{"compound": "Os₄ReZr₅", "space_group": "R3̄m", "method": "DFT (PBEsol)", "shear modulus [GPa]": 105, "Young's modulus [GPa]": 273}